DFT results

1. C₆H₁₄N₄O₄S₂ in P-1, at p = 0.5 GPa: r²SCAN+D3(BJ) theoretical band gap 2.69 eV
2. C₆H₁₈I₂N₂Pd in C2/m: rVV10 (remark: doubtful) effective mass of electrons 0.48 m₀
3. InGa₃N₃Sb in Cm, in the unit cell of InAl₃N₃Sb: GGA-PBEsol DOS within ~0.2 eV of EF 0.387 states/eV per atom
4. ScTi₂BiO₆ in I4mm: PET-OMat-S (machine-learned potential) elastic tensor component C44 17.46 GPa, ν (Hill average) 0.359, polycrystalline longitudinal sound velocity 5.196 km/s, isotropic aggregate VS 2.436 km/s, θD^el 332.8 K
5. NaInGeS₄ in I-4: HSE06 theoretical minimum direct band gap 3.691 eV
6. Ge₄SSe₃ in Pm, +2% strain along the [010] axis, no transverse cell relaxation: rev-vdW-DF2 hole conductivity effective mass (directional harmonic mean) 0.532 m₀, energy relative to the unstrained structure 2.254 meV atom⁻¹, uniaxial normal stress (compression negative) 1.657 GPa
7. Co₃Al₂ in P4/mmm, (001) in-plane biaxial strain of +1.5%, no out-of-plane cell relaxation: GGA-PBEsol DOS within ~0.2 eV of EF 0.747 states/eV per atom, spin polarisation of the electronic states near the Fermi level -29.50 %, largest atomic spin magnetic moment 1.803 μB, magneto-crystalline anisotropy energy per atom (positive values indicate an easy axis) -0.012 meV atom⁻¹, MCA energy density (+ easy axis, − easy plane) -0.163 MJ/m³, local orbital moment on the most magnetic species 0.027 μB
8. GaAl₃N₂As₂ in Cm, -0.5% equibiaxial strain in (010): GGA-PBEsol theoretical band gap 0.00 eV
9. C₈H₄N₂ in P2₁/c, at p = 4.5 GPa: SCAN0 theoretical band gap 4.54 eV
10. NbW3Se5Te3 in P3m1, +3% uniaxial strain along [0001], other dimensions held: rVV10 DOS within ~0.4 eV of EF 0.295 states/eV per atom, energy relative to the unstrained structure 3.116 meV atom⁻¹, uniaxial normal stress (compression negative) 1.269 GPa
11. InGaPSb in R3m, -1.5% uniaxial deformation along [11-20]: r²SCAN mean strain normal to the load axis 0.349 %
12. GaAlBSb3 in Cc, P1 order with 71% unlike pairs: GW (G0W0@r²SCAN) theoretical band gap 1.15 eV
13. Ga₃Al₂P₃As₂ in R3m: PET-OMAD-S (machine-learned potential) (remark: without LO-TO splitting) top zone-centre optical mode 433 cm⁻¹
14. Sc₃IrRhPb in I4/mmm: PET-MAD-S 1.6 (machine-learned potential) cell volume per atom 19.3 A^3/atom
15. SiGe4C3 in I-42m, +4.5% biaxial strain in the (100) plane: SCAN+rVV10 energy relative to the unstrained structure 47.44 meV atom⁻¹, mean in-plane stress σ∥ (positive = tensile) 11.21 GPa
16. Y₅AgSe₈ in I-4: r²SCAN cell length a 8.711 Å, c lattice constant 8.745 Å, mass per unit volume 5.927 g/cm3, average nearest-neighbour interatomic distance 2.845 Å, minimum first-shell distance around Y 2.842 Å, longest Y bond length in the first coordination shell 3.283 Å